Simulation summary

monoclinic HfO2 (space group #14), Ti dopant on a Hf site next to interstitial Li, spin-polarized, total moment 1 μB at charge state +2 and 0 μB at charge state +1
functional: HSE06
remark: the same atoms are lower as another defect; from an extrapolated curve; such values missed their lab check
relaxation energy (charge +2, from the geometry of charge +1): 1.02 eV
Huang Rhys factor (charge +2, from the geometry of charge +1): 29

PtAl (space group #198), interstitial N next to a missing Al atom
functional: LAK + defect scattering theory
remark: not checked against measurements; only the initial slope, as a whole at.% may add far less; spin-orbit coupling would change it; only metastable, as the same atoms are lower as a pair; another form has nearly the same energy
residual resistivity in the dilute limit: 137 μΩ cm per at.%

Tb-doped monoclinic ZrO2 (P21/c) with Tb on 18.8% of cation sites and charge-compensating vacancies on 4.69% of O sites, zero external stress, random alloy modelled by one Zr26Tb6O61 SQS
functional: r2SCAN
remark: not checked against measurements; the polar phase is strongly distorted; a more distorted form of the stress-free polar phase is lower
energy relative to the polar Pca21 phase: -22.5 meV per formula unit

Cl_i defect in amorphous In-Ga-Zn oxide, cation ratio In:Ga:Zn = 2:3:1, averaged over sites
functional: HISS + transition-state theory with r2SCAN prefactors
remark: a learned potential made the glass; not checked against measurements; a lower hop is often missed; one hop doesn't show how mobile it is
log10 of the lowest-barrier hop's rate per second (charge -1, Cl moves to another place, at 100 °C): -2.5
log10 of the lowest-barrier hop's rate per second (charge -1, Cl moves to another place, at 250 °C): 1.9
log10 of the lowest-barrier hop's rate per second (charge -1, Cl moves to another place, at 400 °C): 4.3

zinc-blende GeSi (space group F-43m), La on Ge's site, ordered model, charge -1, La relaxed off the site, like an interstitial beside a vacancy
functional: r2SCAN + T-matrix
remark: not checked against measurements; the real, disordered material conducts heat much less well; rough, as an atom is too loosely held to be harmonic
lowest resonant phonon-scattering frequency (sharp or broad, from the scattering phase shifts): 0.94 THz

CH3Cl on Rh(100)
functional: optB88-vdW//rev-vdW-DF2
remark: the same calculation in rev-vdW-DF2 missed its lab check on binding energies
harmonic free energy of adsorption at 10 Pa (200 °C): 0.40 eV
harmonic free energy of adsorption at 10 Pa (300 °C): 0.61 eV
harmonic free energy of adsorption at 10 Pa (400 °C): 0.82 eV

fluorinated ZnO(10-10) surface of wurtzite, 11.9 F per nm², Cl atom (bonded to 2 Zn of the surface) of reacted ZrCl4 (split into Cl3F2Zr (with F2 from the slab, on O and Zn) and Cl (on Zn)), surface coverage 0.75 nm⁻²
functional: PBEsol ΔSCF on r2SCAN+rVV10 geometries
remark: not checked against measurements; the surface is metastable, as it has a lower form; other products may be lower
core-level Cl 2p3/2 binding-energy shift (relative to Cl bonded to Zr in gaseous ZrCl4): -0.37 eV

In2O3 (amorphous), In atom (with a share of the trapped electrons; neighbours O at 2.08, 2.20, 2.23 and 2.27 Å; nearest metal In at 3.09 Å; 1.98 Å from the defect) at an O vacancy (charge 0; the missing O was bonded to 4 In; nearest metals In at 1.7 Å, In at 2.0 Å, In at 2.3 Å, In at 2.7 Å and In at 3.4 Å)
functional: r2SCAN
remark: not checked against measurements; a learned potential made the glass; with the core hole its sign may differ
initial-state In 1s binding-energy shift (relative to its element's mean in the defect-free film): 0.50 eV
initial-state In 1s binding-energy shift (relative to the same atom without the defect): 0.31 eV

Pb2ZrTiO6 (space group #160), Ag dopant on a Pb site, at the 3a Wyckoff position with 9 O nearest neighbours, average distance 2.77 Å
functional: r2SCAN with HSE06 band edges + a polaron self-interaction correction
remark: a charge may not be stable; this method missed its lab check on levels
zero phonon line (electron capture at charge 0): 3.05 eV
relaxation energy (electron capture at charge 0): 1.12 eV
mean phonon energy (electron capture at charge 0): 47 meV
classical barrier to nonradiative capture (electron capture at charge 0): 0.83 eV
emission width at 300 K (electron capture at charge 0): 0.64 eV

gas-phase abstraction Ru(dmbd)(CO)3 + O → Ru(CH3C(CH2)C(CH2)CH2)(CO)3 + OH, dmbd: 2,3-dimethylbutadiene
functional: ωB97M-V//ωB97X-D3(BJ)
remark: this method missed its lab check on activation energies; the saddle lies below the separated products
activation enthalpy at 298 K (from separated reactants, triplet path): -67.3 kJ/mol

C-substituted cubic BN (F-43m) ([C] = 1.3×10²¹ cm⁻³, 1.56% of B sites), periodic dopant array, charge state q = 0, cell fixed to the undoped r2SCAN lattice, local symmetry 3m, no SOC
functional: r2SCAN
remark: not checked against measurements
shift on doping of the lowest level into which the valence band edge splits (minority spin): -0.415 eV
spectral weight of the lowest level into which the valence band edge splits (minority spin): 13 %
shift on doping of the second-lowest level into which the valence band edge splits (minority spin): -0.027 eV
spectral weight of the second-lowest level into which the valence band edge splits (minority spin): 66 %
shift on doping of the third-lowest level into which the valence band edge splits (minority spin): 0.400 eV
spectral weight of the third-lowest level into which the valence band edge splits (minority spin): 19 %

m-ZrO2, Al dopant on a Zr site next to a Sc dopant on a Zr site, charge -1, spin 1/2, about C1 symmetry, nucleus: Zr with 7 O at 2.05 to 2.31 Å, 2.31 Å from the atom with the most spin
functional: PBEsol on HSE06 geometries
remark: this charge is never the stable one
quadrupole coupling eQVzz/h of ⁹¹Zr: -37.8 MHz
net spin on the atom (in its Voronoi cell): -0.012 electrons

complex of hydrogen with silicon-site boron close to where HfO2 meets (001)-oriented Si, 0.0 Å into amorphous HfO2 from interface 1, the upper Si(001) face against HfO2
functional: TASK
remark: one site in one model; one charge is only metastable; the passivant doesn't stay bonded at the defect; the same calculation in HSE06 missed its lab check
transition level above valence band of Si (0/-1): 2.00 eV
transition level above valence band of Si (0/-2): 1.04 eV

In-Ga-Zn oxide (amorphous, 3:2:1 metal atomic ratio), O atom (neighbours Ga at 1.86 Å (which has 4 O), Ga at 1.98 Å (5 O), In at 2.18 Å (6 O), In at 2.26 Å (5 O); 3.97 Å from the defect) at an O vacancy (charge 0; the missing O was bonded to 2 In and 1 Ga; nearest metals In at 1.7 Å, In at 1.9 Å, Ga at 2.6 Å, Ga at 3.1 Å and Ga at 3.4 Å), spectral broadening 1 eV, measured ZnO peak used as the energy calibration standard
functional: LAK with a full core hole on r2SCAN geometries
remark: such values missed their lab check; a learned potential made the glass
onset of the O K-edge absorption (where the cross-section reaches 0.25 Mb): 532.74 eV
centroid of the O K-edge absorption (over 528 to 548 eV): 538.83 eV
peak energy of the O K-edge absorption (1st of 3 peaks): 535.0 eV
peak energy of the O K-edge absorption (2nd of 3 peaks): 539.0 eV
peak energy of the O K-edge absorption (3rd of 3 peaks): 540.4 eV

interstitial oxygen near the 4H-SiC(0001)/Al2O3 interface, 5.0 Å into the 4H-SiC from interface 2, the C face, (000-1), of 4H-SiC against Al2O3, bonded to 1 C + 2 Si at charge +2, bonded to 3 Si at charge -2, Fermi level at the VBM of 4H-SiC, against O2 molecules
functional: HSE06
remark: one site in one model; not checked against measurements
formation energy (charge +2): 0.77 eV
formation energy (charge +1): 0.56 eV
formation energy (charge 0): 0.68 eV
formation energy (charge -2): 6.19 eV

amorphous Ga-Zn-O with Ga:Zn = 5:1, O atom (bonded to 3 Ga; 3.92 Å from the defect) at an O vacancy (charge +2; the missing O was bonded to 3 Ga; nearest metals Ga at 2.3 Å, Ga at 2.3 Å, Ga at 2.9 Å, Ga at 3.0 Å and Zn at 3.3 Å)
functional: r2SCAN
remark: such values missed their lab check; a learned potential made the glass; includes a lasting rearrangement of the glass
quadrupole coupling C_Q of ¹⁷O: 5.78 MHz
field-gradient asymmetry η: 0.76

isolated Ru adatom on Au(111) under 3% biaxial compressive strain
functional: PBEsol
remark: the same calculation in r2SCAN+rVV10 missed its lab check on metal adatoms
adsorption energy from the free atom (negative if bound): -3.592 eV

In-Ga-Zn oxide (amorphous, 1:3:2 metal atomic ratio), O atom (bonded to 1 In, 1 Ga and 1 Zn; to 1 In, 1 Ga and 2 Zn without the defect; 3.40 Å from the defect) at interstitial H (charge -1; as a hydroxyl; nearest metals Ga at 2.5 Å, Zn at 2.5 Å, Zn at 2.6 Å, Ga at 2.7 Å and In at 2.9 Å)
functional: r2SCAN
remark: not checked against measurements; a learned potential made the glass; metals trap two of the electrons, and in HSE06 such forms are almost never as stable as charge +1; includes a lasting rearrangement of the glass; without the cell's charged background, about 0.2 eV higher per unit of positive charge; with the core hole its sign may differ
initial-state O 1s binding-energy shift (relative to its element's mean in the defect-free film): -0.20 eV
initial-state O 1s binding-energy shift (relative to the same atom without the defect): 0.11 eV

RuTi (space group Pm-3m), Na on Ru's site, rich limits set by the pure elements or spontaneous vacancies, ignoring other compounds
functional: r2SCAN
remark: not checked against measurements
solution energy (Ru-rich, Na from bulk Na): 4.28 eV
solution energy (Ti-rich, Na from bulk Na): 2.58 eV

Ru (space group P63/mmc), interstitial N next to a vacancy of Ru
functional: LAK + defect scattering theory
residual resistivity in the dilute limit (averaged over directions): 9.90 μΩ cm per at.%

cubic CaF2, interstitial H, charge -1, Oh symmetry, local vibrational mode: the only one, 3-fold degenerate
functional: PBEsol at r2SCAN's lattice
harmonic wavenumber: 914 cm-1

the first transition state in the aqueous cleavage of the Si-O bond of SiF3-OH by water (helped by H3PO4), 3 further explicit waters, etchant at 1 mol/L, associative path; at this point: Si-O forms
functional: ωB97M-V/SMD//B3LYP-D4
Si-O Wiberg bond order (bond to the leaving group): 0.78
intrinsic atomic orbital charge on the central Si: 2.06 e
intrinsic atomic orbital charge on the leaving O: -0.90 e
Si-O Wiberg bond order (forming bond): 0.25

undercoordinated Ge site (one dangling bond, three bonds to Ge) occupied by B instead of Ge near the interface between a film of Al2O3 and its Ge(001) substrate, 0.5 Å deep in Ge, interface 2, bottom Ge(001)/Al2O3 interface
functional: r2SCAN
remark: one site in one model; shallow levels aren't counted
stable charge with the Fermi level at the VBM of Ge: 0.00 e
stable charge with the Fermi level at the CBM of Ge: -1 e

AlN, Zr dopant on an Al site next to interstitial H, charge -1, spin 1/2, about Cs symmetry, nucleus: Al with 4 N at 1.83 to 1.91 Å, 5.31 Å from the atom with the most spin
functional: HSE06
remark: the isotropic part lacks core polarization
isotropic ²⁷Al hyperfine coupling a: 19.0 MHz
axial ²⁷Al hyperfine coupling b (A∥ = a + 2b): 0.93 MHz